First-principles data

Formula	Symmetry	Case	Theory	Remark	Fermi-contact hyperfine coupling a for silicon-29 [MHz]	A<sub>dip</sub>(²⁹Si) (A∥ = A<sub>iso</sub> + 2A_dip) [MHz]
4H-CSi	P6<sub>3</sub>mc	pair made of a B substitutional on C and an As substitutional on Si (BC–AsSi), 4H polytype, charge +1, spin 1/2, on the quasi-cubic site of C and the quasi-cubic site of Si, about C1 symmetry, nucleus: Si with 3 C at 1.87 to 1.91 Å and 1 B at 1.98 Å, 1.98 Å from the atom with the most spin	HSE06	probably depends on the cell's size; the isotropic part lacks core polarization	4.49	-12.5
diamond cubic Si	Fd-3m	Al on Si's site next to Te on Si's site, charge 0, spin 1/2, about C3v symmetry, nucleus: Si with 3 Si at 2.34 Å and 1 Te at 2.62 Å, with the most spin, mean of 3 alike	PBEsol on HSE06 geometries	the cell is far too small for this state; the isotropic part lacks core polarization	-7.57	-6.94
quartz (O<sub>2</sub>Si)	P3<sub>2</sub>21	pair made of an interstitial H atom and a S substitutional on O (H<sub>i</sub>–S<sub>O</sub>), charge 0, spin 1/2, about C1 symmetry, nucleus: Si with 3 O at 1.60 to 1.61 Å and 1 S at 2.09 Å, 2.64 Å from the atom with the most spin	HSE06	this charge is never the stable one; the isotropic part lacks core polarization	-11.5	-1.44
zircon-type HfO<sub>4</sub>Si	-	pair made of a F substitutional on O and an Al substitutional on Si (FO–AlSi), charge -1, spin 1/2, about Cs symmetry, nucleus: Si with 4 O at 1.60 to 1.63 Å, 3.6 Å from the atom with the most spin	PBEsol on HSE06 geometries	this charge is never the stable one; the isotropic part lacks core polarization	-1.42	-1.48
β-N<sub>4</sub>Si<sub>3</sub>	P6<sub>3</sub>/m	interstitial Ir atom (Ir<sub>i</sub>), charge +2, spin 1/2, about Ci symmetry, nucleus: Si with 4 N at 1.70 to 1.78 Å, 2.84 Å from the atom with the most spin, mean of 2 alike	DD-PBE0 on HSE06 geometries	the isotropic part lacks core polarization	2.69	-0.56
polar orthorhombic HfO<sub>2</sub>	Pca2<sub>1</sub>	pair made of a vacant O site and a Si substitutional on Hf (VO–SiHf), charge -3, spin 1/2, on the O site with 3 Hf at a mean 2.10 Å, about C1 symmetry, nucleus: Si with 2 O at 1.76 to 1.79 Å and 2 Hf at 2.59 to 2.83 Å, part of the defect and with the most spin	HSE06	the electron may be partly the host's own; the isotropic part lacks core polarization	-211	-25.8
zinc blende Si<sub>0.5</sub>Ge<sub>0.5</sub>	-	pair made of a vacant Si site and a Ga substitutional on Si (VSi–GaSi), an ordered alloy, charge 0, spin 1/2, about C1 symmetry, nucleus: Si with 4 Ge at 2.39 to 2.41 Å, 2.4 Å from the atom with the most spin	DD-PBE0 on HSE06 geometries	the isotropic part lacks core polarization	-8.73	-4.21
sinoite (N<sub>2</sub>OSi<sub>2</sub>)	-	pair made of a N antisite on the O site and a C substitutional on N (NO–CN), charge -1, spin 1/2, about C1 symmetry, nucleus: Si with 1 O at 1.63 Å, 2 N at 1.73 Å and 1 C at 1.79 Å, 1.79 Å from the atom with the most spin	HSE06	the isotropic part lacks core polarization	34.6	-1.63